Formula, Symmetry, Case, Theory, Calculated band gap [eV]
monoclinic Br6Ca2Pb, #12, "+2.4% biaxial strain parallel to (001), zero out-of-plane strain", GW (G0W0@PBE), 4.99